Compound	Symmetry	Method	Bulk modulus [GPa]
MgTiCo₂	Fm3̄m, no. 225	DFT (r2SCAN)	115
Ti₃Nb₃Pt₂	R32, no. 155	DFT (r2SCAN)	197
Nb₂C	P3̄m1, no. 164	DFT (r2SCAN)	231
SrScS₂	R3̄m, no. 166	DFT (r2SCAN)	76
Ti2AuZn2	P4/mbm	DFT (r2SCAN)	125
NbMnNiPt	Pmmm	DFT (r2SCAN)	193
TaTe₅	Cmcm, no. 63	r²SCAN+rVV10	23
Be₂TeSe	I4̄2d, no. 122	DFT (r2SCAN)	68
Zr₄TiIn₅	P4/mmm, no. 123	DFT (r2SCAN)	99
BaVO₃	Cm, no. 8	r²SCAN+U	116
HfFe6Al6	Immm	DFT (r2SCAN)	133
Hf2NiGe2	C2/m	DFT (r2SCAN)	161
Sr₃SeO₆	P2₁/c, no. 14	DFT (r2SCAN)	119
LaRhPdIn	P6̄m2, no. 187	DFT (r2SCAN)	85
Hf₂AlN MAX phase	P6₃/mmc, no. 194	DFT (r2SCAN)	166
DyV₆Sn₆	P6/mmm, no. 191	DFT (r2SCAN)	129